Calculated properties

Calculations on a neutral Zn vacancy in FeRhPdZn (space group F-43m) (32-atom cell, from the pure elements) with r2SCAN yield a formation energy E_f of 1.81 eV.
With PET-OMAD-S (machine-learned potential), we obtain for InGa2PSb2 (space group Cm) a mean atomic volume of 27.1 A^3/atom.
Calculations on a neutral K interstitial in KMnF4 (space group P21/c) (24-atom cell) with r2SCAN yield a net magnetic moment of the simulation cell (spin only) of 17 μB and a maximum atom-resolved spin moment of 3.893 μB.
Calculations on a Zr2CuSi4(001) slab (space group Cmcm) (3.7-Å-thick slab) with HSE06 yield a workfunction of 4.35 eV.